We ran HSE on an Al–N defect pair (Al(Si)–N(O)) in low quartz (O₂Si) (charge 0, spin 1, about C1 symmetry, nucleus: O with 2 Si at 1.59 to 1.63 Å, 2.72 Å from the atom with the most spin) and found that its isotropic hyperfine parameter a for ¹⁷O is -2.65 MHz, its A_dip(¹⁷O) (A∥ = A_iso + 2A_dip) is -1.05 MHz, its eQV_zz/h at the ¹⁷O nucleus is -5.10 MHz, its asymmetry parameter η is 0.33, its net unpaired spin inside the atomic Voronoi polyhedron is 0.013 electrons and its site-projected net spin of s character (PAW sphere) is 0.001 electrons.
We ran DD-PBE0 on HSE06 geometries on a Fe dopant on a Hf site (Fe(Hf)) in monoclinic HfO₂ (charge -2, spin 2, about C1 symmetry, nucleus: O with 3 Hf at 2.11 to 2.19 Å and 1 Fe at 2.23 Å, 2.23 Å from the atom with the most spin, mean of 2 alike) and found that its isotropic hyperfine parameter a for ¹⁷O is -7.26 MHz, its A_dip(¹⁷O) (A∥ = A_iso + 2A_dip) is -1.37 MHz, its eQV_zz/h at the ¹⁷O nucleus is -0.64 MHz and its net unpaired spin inside the atomic Voronoi polyhedron is 0.028 electrons.
We ran r²SCAN on HSE06 geometries on a C–H defect pair (C(O)–Hᵢ) in monoclinic O₂Zr (space group P2₁/c, monoclinic) (charge 0, spin 1/2, on the O site with 3 Zr at a mean 2.09 Å, about C1 symmetry, nucleus: O with 4 Zr at 2.16 to 2.27 Å, 2.88 Å from the atom with the most spin) (remark: this charge is never the stable one; in a test radical the isotropic part was over 25% off the all-electron value) and found that its isotropic hyperfine parameter a for ¹⁷O is -13.9 MHz and its A_dip(¹⁷O) (A∥ = A_iso + 2A_dip) is -4.62 MHz.
We ran DD-PBE0 on HSE06 geometries on a N–N defect pair (N(O)–N(O)) in GaInO₄Zn (space group P2/m, monoclinic) (Ga and Zn ordered in rows, charge +3, spin 1/2, on the O site with 2 Ga and 2 Zn at a mean 1.99 Å and the O site with 1 Ga and 3 In at a mean 2.15 Å, about Cs symmetry, nucleus: O with 2 Ga at 1.83 to 1.89 Å and 2 Zn at 2.12 to 2.13 Å, 4.02 Å from the atom with the most spin) and found that its isotropic hyperfine parameter a for ¹⁷O is -4.42 MHz, its A_dip(¹⁷O) (A∥ = A_iso + 2A_dip) is -2.90 MHz, its eQV_zz/h at the ¹⁷O nucleus is -2.78 MHz and its net unpaired spin inside the atomic Voronoi polyhedron is 0.015 electrons.
We ran DD-PBE0 on HSE06 geometries on a vacancy–vacancy defect pair (V(Al)–V(O)) in θ-Al₂O₃ (space group C2/m, monoclinic) (charge -2, spin 1/2, on the Al site with 4 O at a mean 1.77 Å and the O site with 3 Al at a mean 1.83 Å, about Cs symmetry, nucleus: O with 4 Al at 1.80 to 2.06 Å, 1.93 Å from the atom with the most spin, mean of 2 alike) and found that its isotropic hyperfine parameter a for ¹⁷O is -35.1 MHz, its A_dip(¹⁷O) (A∥ = A_iso + 2A_dip) is -4.28 MHz, its eQV_zz/h at the ¹⁷O nucleus is -0.92 MHz and its net unpaired spin inside the atomic Voronoi polyhedron is 0.042 electrons.
We ran PBEsol on HSE06 geometries on a vacancy of O in Si2N2O (space group Cmc21) (charge -1, spin 1/2, about C1 symmetry, nucleus: O with 2 Si at 1.63 Å, 3.64 Å from the atom with the most spin) and found that its isotropic hyperfine parameter a for ¹⁷O is -9.21 MHz, its A_dip(¹⁷O) (A∥ = A_iso + 2A_dip) is -3.59 MHz, its eQV_zz/h at the ¹⁷O nucleus is -4.54 MHz and its net unpaired spin inside the atomic Voronoi polyhedron is 0.040 electrons.